Simulation summary

## initially bare Si0.5Ge0.5(100), with buckled dimers (p(2×2)), after adsorbing 4.9 H per nm², 1.23 nm² cell
r2SCAN+rVV10 results
remark: from a provisional projection; one random arrangement of the alloy
mean ICOHP of the intact back bonds to Ge, Si before the modification (surface Si bonded to 1 H of the added atoms): -5.57 eV
mean ICOHP of the intact back bonds to Ge, Si after the modification (surface Si bonded to 1 H of the added atoms): -5.31 eV